{"compound": "tetragonal ZnBe4Te5", "space_group": "I-4m2", "method": "G0W0 from r2SCAN (with r2SCAN's spin-orbit coupling added)", "calculated direct QP gap (G₀W₀+SOC) [eV]": 2.82, "lowest direct bandgap relative to the fundamental bandgap (one-shot GW with spin-orbit interaction) [eV]": 0.00}
{"compound": "orthorhombic Li3Be3As2P", "space_group": "Cmcm", "method": "HSE06", "calculated minimum direct band gap [eV]": 2.18}
{"compound": "orthorhombic HgCdP4", "space_group": "C222_1", "method": "r2SCAN+rVV10", "shear modulus μ [GPa]": 25, "tensile modulus [GPa]": 63}
{"compound": "tetragonal CaY4Ni2Bi", "space_group": "I4/mcm", "method": "r2SCAN", "vF [10⁵ m/s]": 2.18}
{"compound": "LiMoO2", "space_group": "P-1", "system": "temperature: 900, bands: hse06, carriers: holes, doping: 19", "method": "AMSET without the carriers' screening of phonons (r2SCAN's bands fitted to HSE06's, with spin-orbit coupling)", "μh (AMSET, 900 K) [cm2/V·s]": 1, "AMSET hole mobility along the second-best axis at 900 K [cm2/V·s]": 0.0, "Fröhlich scattering fraction for holes in the impurity-free crystal at 900 K [%]": 94, "intrinsic hole–polar-phonon scattering rate at 900 K [per ps]": 603.5, "μp from AMSET at 900 K and 10¹⁹ holes/cm³ [cm2/V·s]": 1, "AMSET electrical conductivity at 900 K for a hole concentration of 10¹⁹ cm⁻³ [S/cm]": 1}
{"compound": "cubic NF3", "space_group": "Fd-3", "method": "HSE06", "calculated Eg [eV]": 9.44}
{"compound": "Mg2AsI6F", "space_group": "P-1", "method": "r2SCAN with independent particles and HSE06's gap, at 589 nm", "double refraction at 589 nm (if that is longer than the direct-gap wavelength)": 0.205, "n at 589 nm (for ħω < direct Eg)": 2.37}
{"compound": "monoclinic Ti3SnO8", "space_group": "C2/m", "method": "HSE06, on the structure from B3LYP", "electronic contribution to the relative permittivity at the HSE06 level": 3.91}
{"compound": "BaB4O7", "space_group": "Pmn21", "method": "r2SCAN", "formation enthalpy [eV/atom]": -2.81}
{"compound": "tetragonal NaBiSe2", "space_group": "I4_1/amd", "system": "(100) facet", "method": "r2SCAN+rVV10", "γ_surf [J m⁻²]": 0.36}
{"compound": "monoclinic Zn3Al5SiSb3Te4", "space_group": "Pm", "system": "wavelength: 248", "method": "HSE06", "refractive index n at 248 nm from the HSE06 band structure": 2.75, "birefringence Δn (λ = 248 nm, HSE06 bands)": 0.232}
{"compound": "orthorhombic HgP2", "space_group": "Pna2_1", "system": "temperature: 600, bands: hse06, carriers: holes, doping: 19", "method": "r2SCAN's bands fitted to HSE06's (with spin-orbit coupling)", "band-gap energy of the bands employed, from HSE06 with spin-orbit coupling (SOC) [eV]": 1.91}
{"compound": "rhombohedral GaGe2Si4As", "space_group": "R3m", "method": "HSE06", "calculated Eg [eV]": 1.15}
{"compound": "orthorhombic AlGe2P", "space_group": "Pmm2", "method": "r2SCAN", "formation enthalpy [eV/atom]": -0.35}
{"compound": "rhombohedral K2TaNbO6", "space_group": "R3m", "system": "(11-20) facet", "method": "r2SCAN", "γ_surf [J m⁻²]": 1.13}
{"compound": "tetragonal ZrTiRu2Rh2Al2", "space_group": "I-42d", "method": "HSE06", "total magnetic moment per atom [μ_B/atom]": 0.00}